Computed values

Compound & Space group & System & Method & Remark & Result \\
\hline
antiperovskite Sc3InN & Pm-3m & neutral Sc vacancy, Sc-rich & r²SCAN & - & E$_f$ (unrelaxed) 2.68 eV; total magnetic moment change ΔM 0.0 Bohr magnetons \\
indium(III) antimonide-I & - & neutral indium monovacancy (V$_{In}$), In-rich & r²SCAN+rVV10 & - & E$_f$ (unrelaxed) 3.08 eV \\
ZnCd$_3$Se$_4$ & P$\bar{4}$3m & neutral selenium monovacancy (V$_{Se}$), Se-rich & r²SCAN+rVV10 & - & E$_f$ (unrelaxed) 3.99 eV; total magnetic moment change ΔM 0.0 Bohr magnetons \\
CoAg$_2$Ba$_2$O$_2$Se$_2$ & I4/mmm & neutral silver monovacancy (V$_{Ag}$), Ag-rich & r²SCAN & Another defect let the crystal relax to a form that is 6 meV per atom lower, so the crystal is unstable at 0 K & E$_f$ (unrelaxed) 0.77 eV \\